compound, space group, case, functional, remark, result, experiment
tantalum dihydride (TaH2), "Fm-3m, No. 225", -, r2SCAN+SOC, -, ΔHf -0.1 eV/atom, -
Na4Ag2PSb, "Amm2, No. 38", "point defect Ge_Sb, 1 in every 4 substituted", r2SCAN, -, cell parameter a 5.643 Å; unit-cell parameter b 8.879 Å; c 7.530 Å; mean dopant-site bond length (CN = 2) 2.550 Å; ΔV/V (per-atom volumes) -1.333 %, -
Pt2BiSb, "P-6m2, No. 187", "point defect O_i[0], 32-site supercell, all Δμ = 0 relative to the elemental phases", vdW-DF-C09, doubtful: it includes the strain energy of another functional's geometry, formation enthalpy -0.3 eV, -
Ag2MoBr6, -, two-dimensional structure, HSE03, -, largest atomic spin magnetic moment 1.757 μB, -
Ca2W2N5, "C2/m, No. 12", "(001) face, t_film = 22.8 Å", PBEsol, -, DOS within ~0.2 eV of EF 0.267 states/eV per atom, -
Ge5Si9C2, Cm, -, r2SCAN, -, cell parameter a 6.479 Å; unit-cell parameter b 3.742 Å; c 24.60 Å, -
Rb3AuBr2, "Immm, No. 71", -, MACE-MPA-0 (machine-learned potential), -, polycrystalline shear modulus in the Voigt-Reuss-Hill approximation 6.76 GPa; Hill-averaged Young's modulus 17.22 GPa; polycrystalline Poisson's ratio ν (Hill average) 0.274; longitudinal sound speed in the polycrystalline material 2.326 km s⁻¹; transverse elastic wave velocity in the polycrystal 1.299 km s⁻¹; Debye temperature from elastic constants 123.5 K, -
Ta5Mo4, I4/mmm, "(110) surface, 20.4 Å film", mBEEF, -, WF 4.7 eV, -
YAlGeO5, "Pbam, No. 55", "point defect In_Ge, 1 in every 4 substituted", TM, -, calculated maximum gap around the Fermi energy 3.632 eV; calculated E_gap (HOMO-LUMO) 0.000 eV, -
TiSnSSe3, "P3m1, No. 156", "point defect Se_S[0] (next to 3 Ti), 36 atoms per supercell", CAM-B3LYP, -, calculated maximum gap around the Fermi energy 3.516 eV; calculated E_gap (HOMO-LUMO) 3.516 eV, -
2H delafossite YCuO2, -, "point defect Ta_Y, dopant: Ta, 12.5%", r2SCAN, -, cell parameter a 3.527 Å; c 11.15 Å; mean dopant-site bond length (CN = 6) 2.080 Å; ΔV/V (per-atom volumes) -1.890 %, -
Y6Bi2Sb3Te, "C2/m, No. 12", "point defect Y_i[0], 36 atoms per supercell", r2SCAN, -, DOS within ~0.4 eV of EF 0.375 states/eV per atom, -
GaB3N4, "P-43m, No. 215", -, rSCAN, doubtful: it includes the strain energy of another functional's geometry, ΔHf -0.8 eV/atom, -
Sc2Pt5Zn, -, "(100)-oriented film, around 8 Å in thickness, indices relative to the ordered structure's axes", MVS, -, WF 3.8 eV, -
Y2SSeH2, P-3m1, "(11-20) surface, 5.6 Å film", optB88-vdW, -, electron affinity 3.4 eV, -
Mg3ScZn8, P3m1, "neutral Mg-on-Zn antisite (site 2 of 4), 36-atom cell, from the pure elements", HSE06, doubtful: it includes the strain energy of another functional's geometry, formation enthalpy 0.7 eV, -
Ti6V6CrCu2, "Fmmm, No. 69", -, PBEsol, -, ΔHf 0.0 eV/atom, -
LaAu3In4, "P4/mmm, No. 123", "point defect Cd_Au (5-fold site), 1 in every 12 substituted", HSEsol, -, DOS within ~0.4 eV of EF 0.343 states/eV per atom, -
Ag6InSb, "P4/mmm, No. 123", "point defect Li_Ag (next to 8 Ag, 2 In and 2 Sb), 1 in every 24 substituted", r2SCAN, -, energy of substitution -0.8 eV, -
BaPb2S3, "P-3m1, No. 164", "point defect P_S (next to 3 Ba and 3 Pb), dopant: P, 3.7%", HSE06, -, calculated maximum gap around the Fermi energy 1.601 eV; calculated E_gap (HOMO-LUMO) 0.000 eV, -
BaYAgSe3, "Cmcm, No. 63", "(110) face, t_film = 8.1 Å", PBEsol, -, IP 4.7 eV, -
Sr2Ti3O8, "C2/m, No. 12", "point defect In_Ti (site 2 of 2), 1 in every 6 substituted", RS-DDH, doubtful, calculated maximum gap around the Fermi energy 2.673 eV, -
MgNi2, "Fd-3m, No. 227", "point defect Mn_Ni, 1 in every 16 substituted", AM05, doubtful: it includes the strain energy of another functional's geometry, energy of substitution 0.5 eV, -
TaNi7, P-6m2, "Pd substituting for Ni (site 1 of 3), 1 in 21", OFR2, -, DOS within ~0.4 eV of EF 1.413 states/eV per atom, -
Au4Cu3, "I4/mmm, No. 139", "(100) face, t_film = 7.3 Å", r2SCAN, -, mean NN distance 2.541 Å; film thickness measured between the outermost atomic centers 5.924 Å; minimum distance between any two atoms 2.428 Å, -
Mo2GaC MAX phase, -, "point defect W_Mo, 1 in every 16 substituted", rMS-RPBEl, doubtful: it includes the strain energy of another functional's geometry, energy of substitution 0.4 eV, -
L21 MnCo2Si, -, "point defect Au_Si, dopant: Au, 12.5%", PBEsol, -, DOS within ~0.4 eV of EF 0.459 states/eV per atom; spin polarization P close to the Fermi level 50.70 %; net magnetic moment of the simulation cell (spin only) 37.03 μB; largest atomic spin magnetic moment 2.948 μB, -
chalcopyrite-type zinc tin phosphide, -, -, HISS, -, calculated maximum gap around the Fermi energy 2.233 eV; calculated E_gap (HOMO-LUMO) 2.233 eV, "band gap 1.66 eV (chalcopyrite, at Γ)"
Zr2Ge, -, "(100)-oriented film, t ≈ 10 Å, outermost Zr atoms replaced with Hf", HSE06, -, calculated VBM–CBM gap 0.0 eV, -
MgZn5O6, C2/m, -, PBEsol, -, Debye temperature from elastic constants 532.8 K, -
NaBiHf2O6, "C2/m, No. 12", "point defect Nb_Hf, 1 in every 6 substituted", r2SCAN, "doubtful: differences from other cells or methods may come from unequal k-meshes, smearings or other settings", largest atomic spin magnetic moment 0.430 μB, -
BaAu2AgGa, I-4m2, "(100) surface, 4.4 Å film", r2SCAN, -, mean NN distance 2.724 Å; film thickness measured between the outermost atomic centers 4.161 Å; minimum distance between any two atoms 2.540 Å, -